| crystal | symmetry | system | theory | remark | result | experiment |
|---|---|---|---|---|---|---|
| rock salt BaS | - | - | r2SCAN | - | reciprocal of the direction-averaged inverse hole effective mass 0.629 mₑ; melting temperature 2335 K | melting point 2227 °C, or 2500 K |
| AlGa3P4 | P-43m | -3% biaxial strain in the (001) plane | GFN1-xTB (tight binding) | - | minimum optical phonon frequency ω_min at the Γ point (imaginary modes negative) 87.36 1/cm | - |
| Al1 As1 Ga2 N4 | P4̄2m | - | PET-OMat-S (machine-learned potential) | - | elastic tensor component C11 197.7 GPa; elastic tensor component C12 115.0 GPa; elastic tensor component C13 113.0 GPa; elastic tensor component C33 187.1 GPa; elastic tensor component C44 -122.4 GPa | - |
| C1 Si1 | P3m1 | - | GFN1-xTB (tight binding) | - | Debye temperature Θ_D from the average sound velocity 995.7 K | C1 Si1 (3C, F-43m): Debye temperature 1200 K |
| ordered Ti₀.₂₅Zr₀.₇₅O₂ | I4/mmm | under 6 GPa | PBE | - | volume 10.5 Å3/atom | - |
| tetragonal CaTiO₃ perovskite | - | (001) biaxial strain, ε = -2% | PBE | - | unit-cell parameter a 5.301 Å; unit-cell parameter c 7.934 Å; density ρ 4.050 g/cm3; average distance from each atom to its closest neighbor 2.042 Å; shortest Ca–X distance (X in the first shell) 2.425 Å; largest Ca–ligand distance in the first coordination shell 2.651 Å | unstrained CaTiO3 (perovskite, Pnma): density 4 g/cm³ (approximate); unstrained CaTiO3 (tetragonal I4/mcm): a = 5.498, c = 7.783 Å (high-temperature phase, above 1498 K transition) |
| Pt1 S2 Se2 Zr1 | - | free-standing 2D crystal, uniaxial strain of +3% in the sheet plane, transverse to the shortest primitive vector, no Poisson relaxation | revPBE | - | calculated bandgap 0.60 eV | - |
| zinc-blende InAs | F-43m | +0.75% biaxial strain in the (110) plane | PBEsol+D3(BJ)-ATM | - | minimum optical phonon frequency ω_min at the Γ point (imaginary modes negative) 213.8 1/cm | - |
| ordered Mo₀.₅W₀.₅N | P3m1 | (101̄0) biaxial strain, ε = -1% | PET-OMAD-S (machine-learned potential) | - | volume 9.8 Å3/atom | - |
| Bi2 Sb1 Se3 | P3m1 | (0001) biaxial strain, ε = +2% | PBE+D3(BJ) | - | ΔE vs. the undeformed cell 5.481 meV per atom; average in-plane stress (σ_xx + σ_yy)/2 (tensile > 0) 1.535 GPa | - |
| As3 Cs1 O6 Zn1 | R3 | - | PBEsol | doubtful | reciprocal of the direction-averaged inverse hole effective mass 1.329 mₑ | - |
| Pb3 Se2 Te1 | C2/m | Immm ordering | r2SCAN | - | density ρ 8.021 g/cm3; average distance from each atom to its closest neighbor 3.099 Å | - |
| B3PSb2 | P3m1 | - | PET-OMat-S (machine-learned potential) | - | formation energy 0.25 eV per atom | - |
| ordered Ge₀.₅Si₀.₅C | P3m1 | - | MACE-MPA-0 (machine-learned potential) | - | elastic tensor component C44 101.4 GPa | - |
| InGa3O6 | R3 | -1.2% biaxial strain in the (0001) plane | PBEsol | doubtful | reciprocal of the direction-averaged inverse hole effective mass 1.415 mₑ | - |
| Nb1 Pd1 Si5 W2 | Cm | - | r2SCAN | - | formation energy -0.22 eV per atom | - |